Calculated properties

HfO2 (amorphous, 6.7 surface OH per nm²), Cl atom (bonded to Nb, and to Hf of the surface) of intact adsorbed NbCl5, adsorption density 0.84 nm⁻² / r²SCAN on r²SCAN+rVV10 geometries (remark: one small patch, and a learned potential made the glass; a bond of the surface opens) / Bader charge of Cl (ground state): -0.66 e / Bader charge of Cl (with the core hole, counting its charge): 0.03 e / adsorbate's gain of Bader electrons with the core hole (which overstates the charge transfer): 0.15